DFT results

We ran r²SCAN on UNiSe3 [Pnma] and found that its ΔEf is -1.04 eV atom⁻¹. When Ga2CuRh3 [P-3m1] is calculated with r²SCAN, the Rh 4d electron count per atom (filled states) is 8.4, the mean energy of the filled rhodium 4d states measured from the Fermi level is -2.48 eV, the Cu 3d electron count per atom (filled states) is 9.7, the mean energy of the filled copper 3d states measured from the Fermi level is -2.46 eV, the Ga 4s electron count per atom (filled states) is 1.1 and the mean energy of the filled gallium 4s states measured from the Fermi level is -7.41 eV.